Simulation summary

gaseous GeMeI2, name: diiodo(methyl)germanium / ωB97X-D3(BJ) / r(Ge-C) 1.960 Å / Ge(center)–I(ligand) distance 2.497 Å / angle between the Ge–C and Ge–I bonds 108 degrees / θ_I-Ge-I 109 degrees
(0001) LaF3 surface, reaction La(CH3CN)* + 3 F* → La vacancy + LaF3(CH3CN)(g) at a top La atom (originally bonded to 9 F), surface unit cell of 1.33 nm² / ωB97M-V//r2SCAN+rVV10 (remark: not checked against measurements) / desorption energy of the volatile etch product 6.25 eV
SiHCH2CHCH2 adsorbed at the (011) face of PtSi with Si termination (axis convention b < a < c) / RPBE//rev-vdW-DF2 (remark: the same calculation in rev-vdW-DF2 missed its lab check) / formation energy (gas-phase references: CH4, SiH4, H2) 2.45 eV
dissociation of adsorbed CH2C(CH)CH into adsorbed CH2CCH and adsorbed CH on the Ru/Si-terminated (110) surface of CsCl-type RuSi / harmonic transition-state theory on r2SCAN+rVV10//rev-vdW-DF2 (remark: the same calculation in rev-vdW-DF2 missed its lab check on barriers) / decadic logarithm of the forward rate coefficient in s⁻¹ at 200 °C 1.1 / decadic logarithm of the forward rate coefficient in s⁻¹ at 300 °C 3.2 / decadic logarithm of the forward rate coefficient in s⁻¹ at 400 °C 4.7 / log10 k_b (s⁻¹ per site, unit coverages) at 300 °C 5.5
interstitial H in amorphous Ga-Zn oxide (Ga:Zn = 5:1) / HSE06 (remark: a learned potential made the glass; the activation energy is too high, to judge by measurements) / σ(E_m) for long-range migration from the deepest site, over samples, q = +1 0.31 eV
TiO2 (anatase, 8 f.u.) with Ga on 1 of the Ti sites and 1 H in interstitial positions, stress-free P1 structure, lowest-energy arrangement identified, parent anatase axes, a ≤ b / PBEsol on r2SCAN+rVV10 geometries (remark: not checked against measurements) / mean Ti Born charge Z* parallel to a 6.44 e / mean titanium dynamical effective charge along the b axis 6.18 e / mean Ti Born charge Z* parallel to the c axis 5.35 e / mean Ga Born charge Z* parallel to a 3.95 e / mean gallium dynamical effective charge along the b axis 3.53 e / mean Ga Born charge Z* parallel to the c axis 3.96 e
breaking of the Si-N bond by F⁻(aq) in silicon nitride modeled as the cluster Si(OH)3-NH2, no further explicit waters, etchant at 1 mol/L, associative path / LC-ωPBE-D3(BJ)/SMD//B3LYP-D4 (remark: this method missed its lab check; in ωB97M-V/SMD it lies below a neighboring minimum, so is no barrier from that side; with so few waters the separated reactants lie too high, so the etchant seems too reactive) / Gibbs free energy of TS2 (Si–N bond cleavage) relative to the separated reactants at 25 °C -8.9 kJ/mol
amorphous indium gallium oxide with an atomic In:Ga ratio of 1:2, O atom (bonded to 1 In and 2 Ga; 3.87 Å from the defect) at an O vacancy (charge +2; the missing O was bonded to 1 In and 2 Ga; nearest metals In at 1.9 Å, Ga at 2.0 Å, Ga at 2.1 Å, In at 3.3 Å and In at 3.4 Å) / LAK on r2SCAN geometries (remark: such values missed their lab check; a learned potential made the glass; includes a lasting rearrangement of the glass) / ¹⁷O quadrupolar coupling constant C_Q 5.32 MHz
Σ5 (430)/(100)[001] asymmetric tilt grain boundary in fcc Al / LAK + Landauer transport (remark: the same calculation in r2SCAN missed its lab check) / ASR (area-specific resistance) 0.423 fΩ m² / mean electron reflection probability for incidence from the (430) grain 35.3 % / mean electron reflection probability for incidence from the (100) grain 38.9 % / area-normalised Landauer conductance, G/A 0.8767 ×10¹⁵ S/m²
YAG (yttrium aluminum garnet), C replacing Y (CY) / DD-RSH-CAM (remark: this method missed its lab check) / highest stable charge q 1 e
fourth transition state in the aqueous cleavage of the Si-O bond of Si(OH)F2-OSiH3 (a cluster model of SiO2) by HF2⁻, 6 further explicit waters, etchant at 1 mol/L, associative path; at this point: Si-O breaks / ωB97M-V/SMD//B3LYP-D4 / Si–O(leaving group) Wiberg bond index 0.12 / IAO atomic charge at the Si centre 2.01 e / IAO atomic charge on the departing O atom -0.87 e
Si(100)-(2×1):H with one H per dimer atom, HfCl4 adsorbed on a full inhibitor layer of butylphosphonic acid (bound by BuPO3H2 + H* → PC4H10O3* + H2; 5.1 per nm²), less one molecule per cell,, 10 Pa gas pressure, 1.18 nm² cell / transition-state theory on r2SCAN+rVV10 (remark: not checked against measurements; with estimated vibrations) / log10 of the equilibrium site occupancy (fraction of sites) by the intact molecule at 250 °C, neglecting reactions -3.8
an isolated pair of neutral Ga and Y atoms, lowest electronic state found, classical scattering by the repulsive part of the potential, by centre-of-mass energy / scalar-relativistic LDA (remark: not checked against measurements) / MTCS at 100 eV 4.23 Å² / MTCS at 300 eV 2.58 Å² / MTCS at 1000 eV 1.41 Å² / MTCS at 3000 eV 0.750 Å²
one Al atom on defect-free freestanding single-layer GaSe, as adsorbed / r2SCAN+rVV10 (remark: this method missed its lab check) / magnitude of z relative to the sheet midplane 4.32 Å
one Ti adatom on unsupported puckered single-layer GeS / r2SCAN+rVV10 with spin–orbit coupling (remark: the same atoms are lower as another defect; such values missed their lab check) / (2+/+) double donor level above the valence band -0.27 eV / (2+/+) double donor level below the conduction band 2.22 eV / defect level ε(+2/+1) with respect to the vacuum level -5.60 eV / (+/0) donor level above the valence band 0.68 eV / (+/0) donor level below the conduction band 1.28 eV / defect level ε(+1/0) with respect to the vacuum level -4.66 eV
gas-phase DEA reaction IrClBr3 + e⁻ → IrBr3⁻ + Cl / CCSD(T)//ωB97X-D3(BJ) (remark: not checked against measurements; a ground state's spin is unsure) / thermochemical onset at 0 K -1.24 eV
CuAu-ordered GaAlAs2 in P-4m2, interstitial Ar, an ordered alloy / r2SCAN with HSE06 band edges (remark: a lower state may be missing) / only thermodynamically stable charge state 0.00 e
SiH2Cl2(ads) → SiH2Cl(ads) + Cl(ads) on HfSi(210) (Si termination, b < c < a setting) / harmonic transition-state theory on RPBE//rev-vdW-DF2 (remark: it probably has a faster way to split) / decadic logarithm of the forward rate coefficient in s⁻¹ at 200 °C 11.8 / decadic logarithm of the forward rate coefficient in s⁻¹ at 300 °C 11.9 / decadic logarithm of the forward rate coefficient in s⁻¹ at 400 °C 12.0 / log10 k_b (s⁻¹ per site, unit coverages) at 300 °C 5.8 / log₁₀ of the surface reaction probability per collision from the gas phase at 300 °C -0.2
gas-phase reaction CrO2(NMe2)2 → CrO2(NMe2) + NMe2 / a collision-limit estimate on CCSD(T)//PBE0-D3(BJ) (remark: not checked against measurements) / upper bound on log10(k∞/s⁻¹) at 200 °C -7.3 / upper bound on log10(k∞/s⁻¹) at 300 °C -2.5 / upper bound on log10(k∞/s⁻¹) at 400 °C 0.9
rock-salt magnesia, P replacing Mg (PMg), 1×10²⁰ cm⁻³ of defects in the +3 charge state, neglecting phonon-carrier scattering / r2SCAN + T-matrix and Boltzmann transport (remark: this method missed its lab check on dopants that give free carriers; the defect's scattering is probably a little low) / mode-averaged phonon-defect scattering rate at ν = 2 THz 0.93 ns⁻¹ / mode-averaged phonon-defect scattering rate at ν = 3 THz 4.0 ns⁻¹ / mode-averaged phonon-defect scattering rate at ν = 4 THz 13 ns⁻¹ / mode-averaged phonon-defect scattering rate at ν = 6 THz 140 ns⁻¹ / mode-averaged phonon-defect scattering rate at ν = 8 THz 130 ns⁻¹ / mode-averaged phonon-defect scattering rate at ν = 12 THz 200 ns⁻¹
an isolated pair of neutral Sn and Hg atoms, lowest electronic state found, positive if the Hg end is positive / scalar-relativistic r2SCAN / net electric dipole at a pair distance of 2.6 Å 1.42 D
Cl⁻ + WFCl2⁺ ion-pair channel of gas-phase WFCl3 under electron impact / PBE0-D3(BJ)//ωB97X-D3(BJ) (remark: not checked against measurements; a ground state's spin is unsure) / thermochemical onset at 0 K 8.56 eV
CuAu-I ordered InGaAs2 in P-4m2, Si migration by the interstitial mechanism, an ordered alloy, path: the lowest for long-range travel within one plane, charge +2 / HSE06 (remark: a rival form or path lies close; not checked against measurements) / pressure derivative of the migration barrier, dE_m/dP 5.8 Å^3 / strain derivative of the migration barrier for biaxial strain in the (001) plane (tensile positive) -91 meV/% / (∂E_m/∂ε)_min over orientations, uniaxial stress along [100] in the tetragonal setting, tension positive -103 meV/% / max. dE_m/dε over orientations (uniaxial stress ∥ [100], tetragonal cell, tensile ε > 0) 14 meV/%
O-deficient site (V_O) with added N close to the a-SiO2/a-InGaZnO4 interface, 6.4 angstroms inside the InGaZnO4 (amorphous) from interface 1 / HISS (remark: one site in one model; a nearby site is lower; a lower state of another sort isn't counted; a lower structure may be missing; includes a wider rearrangement of the stack; an unsure charge correction; not checked against measurements) / detachment energy of nitrogen as a free atom when the Fermi level lies at the valence band edge of amorphous InGaZnO4 8.90 eV / dissociation energy for release of a free N atom, E_F at midgap of a-InGaZnO4 5.35 eV
regular Si-N bond near the interface of nitrided SiO2 on 4H-SiC(11-20), 0.8 Å into the 4H-SiC from interface 1, total charge 0, reaction: Si-N + H2 → Si-H + H-N / r2SCAN+rVV10 + transition-state theory with a kT/h prefactor (remark: one path at one site in one model; not checked against measurements) / log10 of the ZPE-corrected forward rate constant in s⁻¹ at 125 °C -14.2 / log10 of the ZPE-corrected forward rate constant in s⁻¹ at 400 °C -2.9 / zero-point-corrected log10 of the reverse reaction rate in s⁻¹ at 125 °C 3.0 / zero-point-corrected log10 of the reverse reaction rate in s⁻¹ at 400 °C 7.3
bare anatase TiO2(101) surface, etch step *OH + *OH → *O + H2O(g) (H2O forming from OH and a neighbouring OH; once the site has reacted with 2 HCl), surface unit cell of 1.16 nm² / HSE06-D3(BJ)//r2SCAN+rVV10 (remark: not checked against measurements; the initial surface may have a lower form) / activation energy 0.86 eV
adlayer of Cp on Rh(211), 1.78 nm² surface supercell / rev-vdW-DF2 (remark: not checked against measurements) / integral formation energy per adsorbate at 0.6 nm⁻², CH4(g)/H2(g) references 3.50 eV / integral formation energy per adsorbate at 1.1 nm⁻², CH4(g)/H2(g) references 3.52 eV / integral formation energy per adsorbate at 1.7 nm⁻², CH4(g)/H2(g) references 3.60 eV / integral formation energy per adsorbate at 2.2 nm⁻², CH4(g)/H2(g) references 3.64 eV / integral formation energy per adsorbate at 2.8 nm⁻², CH4(g)/H2(g) references 3.92 eV / integral formation energy per adsorbate at 3.4 nm⁻², CH4(g)/H2(g) references 4.07 eV
gaseous Nb(NH2)3⁻, quartet, anion of: triamidoniobium / B2GP-PLYP-D3(BJ)//ωB97X-D3(BJ) (remark: a ground state's spin is unsure) / E_elec(S = 1/2) − E_elec(S = 3/2) 0.07 eV
SiO2 on Si(001) (model 3), Si atom (bonded to 4 O at 1.60 to 1.65 Å; 4.8 Å from the defect's centre; 3.0 Å into the amorphous SiO2 from the interface) at interstitial H (charge +1; 4.8 Å into the amorphous SiO2 from the interface) in a stack / HSE06 ΔSCF (remark: atoms' shifts narrowly missed their lab check; one small model of the interface; the frozen core made Si's shifts 12% too large in test molecules; includes this model's interface dipole) / ΔE_B(Si 2p) referenced to the mean E_B inside the Si without the defect 4.57 eV
SiCl2F(ads) → SiCl2(ads) + F(ads) on CoSi(100) with mixed Co/Si termination / rev-vdW-DF2 (remark: this method missed its lab check) / E_TS − E_IS, with the adsorbed reactant as initial state 0.46 eV
surface-bound MoF5 on silicon-terminated tetragonal MoSi2(112) / r2SCAN+rVV10//rev-vdW-DF2 (remark: the same calculation in rev-vdW-DF2 missed its lab check on binding energies) / Gibbs free energy change on adsorption (harmonic) at 200 °C and 10 Pa -1.98 eV / Gibbs free energy change on adsorption (harmonic) at 300 °C and 10 Pa -1.69 eV / Gibbs free energy change on adsorption (harmonic) at 400 °C and 10 Pa -1.40 eV
gas-phase ion-pair formation e⁻ + IrCp → Ir⁻ + Cp⁺ + e⁻ / r2SCAN-D4//ωB97X-D3(BJ) (remark: not checked against measurements) / thermochemical onset at 0 K 9.65 eV